Computed values

compound	case	method	remark	result
hydroxylated α-Al2O3(0001) (15.3 bridging OH per nm²) with adsorbed BCl2	undissociated, 0.73 molecules/nm²	rev-vdW-DF2//r2SCAN+rVV10	not checked against measurements	adsorption energy (negative if bound) -1.64 eV
gas-phase dissociation Hf(NH2)(NMe2)3 → Hf(NH2)(NMe2)2 + NMe2	-	r2SCAN-D4//ωB97X-D3(BJ)	not checked against measurements	bond strength (BDE, 0 K) 3.80 eV
bare C54-TiSi2(001)	Ru atom (bonded to 4 O, and to Si of the surface) of intact adsorbed RuO4, coverage 0.64 per nm²	r2SCAN ΔSCF on r2SCAN+rVV10 geometries	its lab check passed, but had no case like this; the thin slab distorts; the surface is metastable, as it has a lower form; partly dissociated, with a bond stretched by over 18%; its calibration, in a metal, may not carry over; at best metastable, as a reacted form is lower; a bond of the surface opens; less sure for a transition metal in a compound	Ru 3d5/2 core-electron binding energy (CEBE) from EF on a scale anchored to one measured line 279.80 eV
beta-Bi2Rh	crystal structure from r²SCAN, cell edges a, b, c in order of increasing length	r2SCAN + Boltzmann transport with a constant mean free path	this method missed its lab check; without dispersion, so weakly bound layers or chains may lie too far apart; the bands' parts of the mean Hall coefficient nearly cancel, so unequal scattering could change even its sign	apparent carrier concentration from the magnitude of the mean Hall coefficient at 295 K 0.661 ×10²² cm⁻³; 295 K Hall mobility per nm of MFP 1.25 cm2/V·s
a-InGaZnO4 (cooling rate 270 K/ps)	O atom (bonded to 4 Zn at 1.91 to 2.08 Å), pristine structure from quench run 2	r²SCAN	such values missed their lab check; a learned potential made the glass	electric quadrupole coupling constant C_Q of the O-17 nucleus 2.89 MHz; quadrupolar asymmetry parameter ηQ 0.47
isolated Br⁰–Kr⁰ atom pair	lowest state found, a positive value means Kr is the positive end of the dipole	scalar-relativistic r2SCAN	-	dipole moment at a separation of 2.2 Å 2.12 D; dipole moment at a separation of 2.4 Å 2.00 D; dipole moment at a separation of 2.6 Å 1.74 D; dipole moment at a separation of 2.8 Å 1.43 D; dipole moment at a separation of 3 Å 1.10 D
baddeleyite-type HfO2	point defect As(O), 3-fold Hf-coordinated O site, mean distance 2.08 Å, total magnetic moment 0 μB for q = +7 and 1 μB for q = +6	HISS	it has rearranged away from the named sites; one charge is never the lowest (negative U); an unsure charge correction; one vibration describes it poorly; such values missed their lab check	Huang–Rhys S of the final charge state +7 after a vertical transition at the geometry of charge state +6 75; effective vibrational energy ħΩ of the charge +7 state along the +7/+6 configuration coordinate 31 meV; Huang–Rhys S of the final charge state +6 after a vertical transition at the geometry of charge state +7 89; effective vibrational energy ħΩ of the charge +6 state along the +7/+6 configuration coordinate 26 meV
AlH2(N,N′-dimethylacetamidinato) adsorbate on Al/Ni-terminated NiAl(110)	Me-amd: N,N'-dimethylacetamidinate	r2SCAN+rVV10//rev-vdW-DF2	the same calculation in rev-vdW-DF2 missed its lab check	adsorption energy E_ads (negative = bound) -2.62 eV; ΔEf [Al(s), CH4(g), NH3(g), H2(g) reference] 2.14 eV
elementary step Mo(NH3)(CO)* → Mo(CO)* + NH3* on the Mo/N termination of β-Mo2N(001)	-	optB88-vdW//rev-vdW-DF2	this method puts whole depositions too far uphill; the program warned about an electronic state	energy change of the surface reaction, each species adsorbed on its own 0.16 eV
zinc-blende GaAs	point defect Sn(Ga)	DD-RSH-CAM	this method missed its lab check	highest stable charge q 1 e; minimum stable charge q_min 0.00 e
wurtzite-phase ZnO(0001) ALD starting surface with 5.6 bridging hydroxyls (OH) per nm²	reaction O-H* + Hf(NMe2)4 → O-Hf(NMe2)3* + HNMe2 (first ligand exchange), lateral cell area of 1.08 nm²	r2SCAN+rVV10	not checked against measurements; the polar slab has an unscreened field	energy of adsorption before reaction, with negative values for bound states -2.93 eV; reaction energy ΔE, separated reactants → separated products -3.06 eV; E(adsorbed products) − E(separated reactants), before desorption -3.46 eV; E_des of the gaseous product 0.41 eV
one P adatom on pristine θ-TaN(0001) with Ta termination	-	r2SCAN+rVV10	this method missed its lab check on barriers; the slab's magnetism may be an artefact	lowest hopping diffusion barrier 0.639 eV